Computed values

r²SCAN run on Sr₅NbN₄F₂ in Amm2 (remark: has imaginary modes; may be too low, without LO-TO splitting) finished: highest phonon frequency = 768 cm-1
HSE06 + spin-orbit coupling run on WAlB in Cmcm finished: undoped carriers of each sign (300 K) = 1.3e+21 per cm³, undoped carriers of each sign (600 K) = 1.4e+21 per cm³, undoped carriers of each sign (900 K) = 1.5e+21 per cm³
r2SCAN+U run on Sn₂VF₆ in C2/c (remark: has imaginary modes) finished: most imaginary phonon frequency = -14 cm-1, highest phonon frequency = 489 cm-1, highest longitudinal phonon frequency at gamma = 489 cm-1
r2SCAN + spin-orbit coupling run on Sr₂PtO₃ in Immm, holes (remark: The undoped crystal's own electrons and holes change the coefficient by 10 μV/K or more up to 10¹⁹ per cm³ at 600 K and up to 10²⁰ at 900 K, and the second set's often at heavier doping and lower temperature too. Those values, of which some even have their sign reversed, hang on the gap, and on giving electrons and holes the same relaxation time. r2SCAN usually makes a gap too narrow. HSE06 gives these bands a gap of 1.98 eV) finished: Seebeck coefficient at 900 K (doping 1e+18 per cm³) = -242 μV/K, Seebeck coefficient at 900 K (doping 1e+19 per cm³) = -137 μV/K, Seebeck coefficient at 900 K (doping 1e+20 per cm³) = 328 μV/K, Seebeck coefficient at 900 K (doping 1e+21 per cm³) = 194 μV/K
HSE06 + spin-orbit coupling run on layered LiCoO2 in R-3m, holes finished: Seebeck coefficient at 900 K (doping 1e+18 per cm³) = 878 μV/K, Seebeck coefficient at 900 K (doping 1e+19 per cm³) = 680 μV/K, Seebeck coefficient at 900 K (doping 1e+20 per cm³) = 481 μV/K, Seebeck coefficient at 900 K (doping 1e+21 per cm³) = 283 μV/K
HSE06 run on C₁₆H₁₂Ag₂N₈ in P-1 finished: electronic permittivity = 2.89, refractive index = 1.70, birefringence = 0.300, reflectance below the gap = 0.067, electronic polarisability = 38.9 Å³ per formula unit
r2SCAN + spin-orbit coupling run on half-Heusler TaRhSn (remark: The undoped crystal's own electrons and holes change the coefficient by 10 μV/K or more up to 10¹⁸ per cm³ at 900 K, and the second set's often at heavier doping and lower temperature too. Those values hang on the gap, and on giving electrons and holes the same relaxation time. HSE06 gives these bands a gap of 1.45 eV) finished: undoped Seebeck coefficient with scattering by density of states (600 K) = -930 μV/K, undoped Seebeck coefficient with scattering by density of states (900 K) = -625 μV/K
HSE06 run on CdI2-type VCl2 in P-3m1 finished: electronic permittivity = 3.37, refractive index = 1.84, birefringence = 0.193, reflectance below the gap = 0.087, electronic polarisability = 6.80 Å³ per formula unit
r2SCAN+U run on MgFeSn₂O₆ in P1, at 300 kelvin finished: frequency below which heat is carried (50%) = 63 cm-1, frequency below which heat is carried (90%) = 143 cm-1
HSE06 + spin-orbit coupling run on ordered Mg₀.₅Cd₀.₅S in Cm, holes finished: Seebeck coefficient at 300 K (doping 1e+18 per cm³) = 554 μV/K, Seebeck coefficient at 300 K (doping 1e+19 per cm³) = 359 μV/K, Seebeck coefficient at 300 K (doping 1e+20 per cm³) = 189 μV/K, Seebeck coefficient at 300 K (doping 1e+21 per cm³) = 88 μV/K
r²SCAN run on liberite (Li₂BeSiO₄) finished: mean on site force constant (Li) = 82 N/m, mean on site force constant (Be) = 250 N/m, mean on site force constant (Si) = 762 N/m, mean on site force constant (O) = 322 N/m
r²SCAN run on Zn₃MnS₄ in P3m1, at 300 kelvin finished: median free path (heat carriers) = 250 nm, median speed (heat carriers) = 2.5 km/s, median lifetime (heat carriers) = 94 ps